DFT results

Compound, Space group, System, Theory, Formation energy from the elements [eV atom⁻¹]
Sc2TeCl4, C2/c, no spin, r2SCAN+U+rVV10, -2.09
Rb2AuICl3, "Cmmm, No. 65", -, r2SCAN+rVV10, -1.38
TiV2Cl6, "C2/m, No. 12", -, r2SCAN+rVV10, -1.80
Mn2Be3Si, R-3m, -, r²SCAN, -0.26
Rb4ScCr2F12, "Imma, No. 74", -, r2SCAN+U, -3.30
FeZrO3F2, "C2/c, No. 15", -, r²SCAN, -2.83
KNiF5, "P21, No. 4", -, r²SCAN, -2.19
CrCoSiP, "P21, No. 4", -, r²SCAN, -0.29